rhombohedral Sc8Bi3AsTe4 [No. 166], I-on-Te substitution (ITe) (site 1 of 2), substituted fraction x = 1/8 by r²SCAN → a-axis lattice constant 8.351 Å, cell parameter along the c axis 20.49 Å, avg. dopant–NN distance (6 neighbors) 3.335 Å, ΔV_atom/V_atom 0.906 %